r2SCAN+U run on K₂VH₂F₈ (P2₁/c) finished: electron density-of-states effective mass = 19 m_0, effective DOS Nc (T = 300 K) = 2.1e+21 per cm³, energy distance to the next-lowest conduction band with the same spin orientation = 0.00 eV, separation between the spin-up and spin-down conduction band minima = 0.71 eV, valence-band density-of-states effective mass = 18 m_0, valence-band effective DOS at 300 K = 2e+21 per cm³
r2SCAN+rVV10 run on Ag₂HgGeTe₂Se₂ (C2) finished: electron density-of-states effective mass = 0.10 m_0, effective DOS Nc (T = 300 K) = 8.1e+17 per cm³, energy separation between the two lowest conduction bands = 1.66 eV, mh* = 0.58 m_0, valence-band density-of-states effective mass = 0.77 m_0, valence-band effective DOS at 300 K = 1.7e+19 per cm³
r2SCAN run on La₂YNpO₈ (P2/m) finished: electron density-of-states effective mass = 9.3 m_0, effective DOS Nc (T = 300 K) = 7.1e+20 per cm³, energy separation between the two lowest conduction bands = 0.53 eV, mh* = 1.7 m_0, valence-band density-of-states effective mass = 3.2 m_0, valence-band effective DOS at 300 K = 1.5e+20 per cm³
r2SCAN run on TaSbO4 (Pnna) finished: electron density-of-states effective mass = 3.2 m_0, effective DOS Nc (T = 300 K) = 1.4e+20 per cm³, energy separation between the two lowest conduction bands = 0.00 eV, mh* = 3.0 m_0, valence-band density-of-states effective mass = 5.2 m_0, valence-band effective DOS at 300 K = 3e+20 per cm³
r2SCAN+U+rVV10 run on RbTlFe₂Cl₈ (C2/m) finished: electron density-of-states effective mass = 18 m_0, effective DOS Nc (T = 300 K) = 1.9e+21 per cm³, energy distance to the next-lowest conduction band with the same spin orientation = 0.00 eV, mh* = 6.0 m_0, valence-band density-of-states effective mass = 5.3 m_0, valence-band effective DOS at 300 K = 3.1e+20 per cm³
r2SCAN+rVV10 run on AsCl₅ (Pmmn) finished: electron density-of-states effective mass = 1.0 m_0, effective DOS Nc (T = 300 K) = 2.7e+19 per cm³, energy separation between the two lowest conduction bands = 0.15 eV, mh* = 4.2 m_0, valence-band density-of-states effective mass = 6.7 m_0, valence-band effective DOS at 300 K = 4.3e+20 per cm³
r2SCAN run on Ba₂MgNpO₆ (Fm-3m) finished: electron density-of-states effective mass = 24 m_0, effective DOS Nc (T = 300 K) = 3e+21 per cm³, energy distance to the next-lowest conduction band with the same spin orientation = 0.00 eV, valence-band density-of-states effective mass = 35 m_0, valence-band effective DOS at 300 K = 5.2e+21 per cm³, energy separation to the next valence band of the same spin = 0.57 eV
r2SCAN+rVV10 run on Y₂PoSe₂ (Immm) finished: electron density-of-states effective mass = 1.0 m_0, effective DOS Nc (T = 300 K) = 2.7e+19 per cm³, energy separation between the two lowest conduction bands = 0.37 eV, mh* = 0.39 m_0, valence-band density-of-states effective mass = 0.54 m_0, valence-band effective DOS at 300 K = 1e+19 per cm³